DFT-PBEsol run on VTiCN (space group R3m) finished: average DOS within approximately ±0.2 eV of the Fermi level = 0.409 states/eV per atom, average band velocity magnitude at EF = 4.414 10⁵ m/s
LDA (VWN)+SOC run on Ge2In2Te5 (space group P-3m1) finished: average DOS within approximately ±0.2 eV of the Fermi level = 0.246 states/eV per atom
v2-sregTM run on NiAs-type scandium monotelluride, under uniaxial strain of -2% in the [1-100] direction finished: average DOS within approximately ±0.2 eV of the Fermi level = 0.808 states/eV per atom, average band velocity magnitude at EF = 3.020 10⁵ m/s
DFT-HSE06 run on CNTaZr2 (space group C2), in the Zr2VCN lattice finished: average DOS within approximately ±0.2 eV of the Fermi level = 0.239 states/eV per atom
DFT-PBEsol run on TaZr3 (space group Pmm2) finished: average DOS within approximately ±0.2 eV of the Fermi level = 1.139 states/eV per atom, average band velocity magnitude at EF = 3.406 10⁵ m/s, Drude plasma energy ħω_p averaged over directions = 4.794 eV, orientation-averaged ρλ product = 9.278 10⁻¹⁶ Ω m²
DFT-r2SCAN run on rhombohedral Bi (space group R-3m), -1.6% biaxial strain in the (11-20) plane finished: average DOS within approximately ±0.2 eV of the Fermi level = 0.073 states/eV per atom, energy relative to the unstrained structure = 3.044 meV atom⁻¹, mean in-plane stress σ∥ (positive = tensile) = -0.910 GPa
DFT-r2SCAN run on Al6CuRu (space group Fm-3m) (remark: doubtful) finished: average DOS within approximately ±0.2 eV of the Fermi level = 0.357 states/eV per atom
WC run on C2Nb3Si2V (space group P3m1), in the Nb3VGa2C2 lattice finished: average DOS within approximately ±0.2 eV of the Fermi level = 0.584 states/eV per atom
DFT-r2SCAN run on AlMn2Si2 (space group P-3m1) (remark: not the ground state) finished: average DOS within approximately ±0.2 eV of the Fermi level = 0.365 states/eV per atom, DOS spin polarization near EF = -60.90 %, maximum local spin moment = 2.341 μ_B
rVV10 run on CuPd2In3 (space group P4/mmm) finished: average DOS within approximately ±0.2 eV of the Fermi level = 0.327 states/eV per atom
DFT-r2SCAN run on Sc2Se3Te (space group P-4m2), in the Y2TeSe3 lattice finished: average DOS within approximately ±0.2 eV of the Fermi level = 0.236 states/eV per atom
DFT-PBEsol run on AgAu2CaZn2 (space group P-3m1) finished: average DOS within approximately ±0.2 eV of the Fermi level = 0.333 states/eV per atom